Computed values

[GGA-PBEsol] ZrIrZn in Cmcm: calculated band gap = 0.00 eV
[r²SCAN] Ti7In3 in C2/m: density = 6.09 g/cm³, energy above competing phases = 30 meV/atom, cohesive energy = 4.18 eV/atom, states at Fermi level = 0.62 per eV per atom